{"formula": "alpha-Al2O3", "sg": "R-3c", "case": "Ga on Al's site next to N on O's site, in its lowest form at each charge", "xc": "HSE06", "remark": "the supercell may bias an open shell's anisotropy; not checked against measurements", "ε(0/-1) − E_VBM at ΔV/V = -1.5% (hydrostatic) [eV]": 2.735, "ε(0/-1) − E_VBM at ΔV/V = +1.5% (hydrostatic) [eV]": 2.693, "CTL (0/-1) referenced to the valence band edge, -2% in-plane biaxial strain on (001) [eV]": 2.720, "CTL (0/-1) referenced to the valence band edge, +2% in-plane biaxial strain on (001) [eV]": 2.515, "defect level E(0/-1) − Ev in the most stable orientation, uniaxially stressed along [100] to -1% strain [eV]": 2.720, "defect level E(0/-1) − Ev in the most stable orientation, uniaxially stressed along [100] to +1% strain [eV]": 2.692}
{"formula": "LiF(100) facet", "case": "ligand transfer F* + NbCl5 → Cl* + NbFCl4, which hands Cl to a top Li atom (originally bonded to 5 F), 1.18 nm^2 surface supercell", "xc": "ωB97M-V//r²SCAN+rVV10", "remark": "r2SCAN+rVV10 missed its lab check on barriers; a higher saddle may lie on the way; a lower path may exist", "intrinsic barrier from the adsorbed state [eV]": 0.79, "transition state energy with respect to the separated reactants [eV]": -0.47, "reverse barrier from the adsorbed products [eV]": 0.59, "overall activation energy with desorption included, taken as the largest climb from any state to a later one [eV]": 1.23}
{"formula": "single adatom of W on Mo(110) with one quarter of its top-layer sites taken by Pt", "xc": "transition-state theory on RPBE with r²SCAN+rVV10's prefactor", "remark": "not checked against measurements; the added element's arrangement is assumed; the prefactor is assumed, and may be tenfold off", "exchange rate per path with a surface atom at 25 °C [s⁻¹]": 0.00023, "exchange rate per path with a surface atom at 100 °C [s⁻¹]": 0.37, "exchange rate per path with a surface atom at 250 °C [s⁻¹]": 1700, "exchange rate per path with a surface atom at 400 °C [s⁻¹]": 180000}
{"formula": "SrF2(111)", "case": "reaction Sr(acnac)* + F* + Hacnac(g) → Sr(acnac)2* + HF(g) (acnac = 4-iminopent-2-en-2-olate) at a top Sr atom (originally bonded to 7 F), 1.29 nm² cell", "xc": "RPBE//r²SCAN+rVV10", "remark": "not checked against measurements", "ligand uptake energy (negative = exothermic) [eV]": 1.90}
{"formula": "Ir transport along the coincidence interface of Rh(111) with α-Al₂O₃(0001), Al-terminated", "case": "periodic interface cell with 3:1 surface cells, 30° between the lattices, Al₂O₃ strain -2.2% × -2.2%", "xc": "PBEsol", "remark": "the same calculation in r2SCAN missed its lab check; an idealized interface; the cell's two interfaces act on each other across the thin layer", "diffusion barrier of the Ir_RhV_Rh pair along [-101] [eV]": 2.37, "diffusion barrier of the Ir_RhV_Rh pair along [1-21] [eV]": 2.37}
{"formula": "gaseous Na4(C8H6F6NO)4 (C8H6F6NO has SMILES C=CCN=C(C=C([O-])C(F)(F)F)C(F)(F)F)", "case": "from the crystal with space group P21/c, 4 formula units per primitive cell, an ordered model of a disordered crystal", "xc": "rev-vdW-DF2", "electric dipole moment [D]": 0.02, "mean bond length ⟨d(Na–F)⟩ [angstrom]": 2.527, "mean bond length ⟨d(Na–N)⟩ [angstrom]": 2.397, "mean bond length ⟨d(Na–O)⟩ [angstrom]": 2.357, "average Na-Na separation across bridges [angstrom]": 3.399}
{"formula": "2H-aluminum nitride", "case": "vacancy-Zr pair (VN–ZrAl), charge -1, spin 1/2, about Cs symmetry, nucleus: Al with 3 N at 1.92 to 1.95 Å, 2.85 Å from the atom with the most spin, mean of 2 alike", "xc": "HSE06", "remark": "the isotropic part lacks core polarization", "isotropic ²⁷Al HFCC [MHz]": 199, "²⁷Al dipolar hyperfine coupling b (A∥ = a_iso + 2b) [MHz]": 14.1}
{"formula": "a single Re adatom on monolayer 1T-SnS2", "xc": "rev-vdW-DF2", "remark": "the same calculation in r2SCAN+rVV10 missed its lab check on metal adatoms; the adatom is metastable, as it's lower once it enters or rearranges the surface", "E_ads (vs. isolated atom, negative = bound) [eV]": -5.613}
{"formula": "4H-silicon carbide", "case": "vacancy-P pair (VSi–PSi), 4H polytype, charge -1, Cs symmetry, local vibrational mode: the highest of 2, mainly a stretch of C-P", "xc": "RPBE at r²SCAN's lattice", "harmonic vibrational frequency [1/cm]": 1009}
{"formula": "a bilayer of α-In2Se3-type In2S3 (fourfold side up) on α-In2Se3-type In2S3 (fourfold side down) in AbBcA BaCcB stacking", "case": "at +4% biaxial strain, sites lettered from the bottom, anions in capitals", "xc": "r²SCAN+rVV10", "remark": "not checked against measurements", "vacuum-aligned VBM (upper-side vacuum as zero, at 0.44 of the Γ-to-K path) [eV]": -5.593, "fraction of the VBM state localized on layer 1 from the bottom [%]": 49, "fraction of the VBM state localized on layer 2 from the bottom [%]": 51, "E_CBM(Γ) − E_vac (top side) [eV]": -4.698, "fraction of the CBM state localized on layer 1 from the bottom [%]": 57, "fraction of the CBM state localized on layer 2 from the bottom [%]": 43}
{"formula": "the reaction HfCp2(NH)Cl* → HfCp2NCl* + H* on Hf/N-terminated HfN(100)", "xc": "harmonic transition-state theory on r²SCAN+rVV10//rev-vdW-DF2", "remark": "the same calculation in rev-vdW-DF2 missed its lab check on barriers; the barrier may be too low, as DFT didn't follow the whole path; the barrier may be far too high, as the path may not begin at the reactant's lowest pose", "base-10 logarithm of the forward reaction rate constant in s⁻¹ at 200 °C": -4.3, "base-10 logarithm of the forward reaction rate constant in s⁻¹ at 300 °C": -1.3, "base-10 logarithm of the forward reaction rate constant in s⁻¹ at 400 °C": 0.9, "log10 of the reverse rate constant in s⁻¹ at 300 °C, per site at unit coverages": -1.6}
{"formula": "CH3CHOH adsorbed on Ru(0001) precovered with 2.5 acac per nm²", "case": "1.59 nm² cell, acac: acetylacetonate", "xc": "rev-vdW-DF2", "net atoms-in-molecules (AIM) charge of the adsorbate [e]": -0.24, "adsorption-induced work function shift Δφ [eV]": -0.24, "highest harmonic vibrational frequency of the adsorbate [1/cm]": 3018}